Simulation summary

(2×1)-reconstructed Si(100) surface with each dimer atom capped by a single H, etch step (*Si)SiH3 → *SiH + SiH2(g) (SiH2 leaving; once the site has reacted with 2 H2), 1.18 nm² slab model by r2SCAN+rVV10 (remark: the saddle covers only part of the step; so low a frequency is only rough) → lower bound on the transition state's imaginary frequency 149 cm-1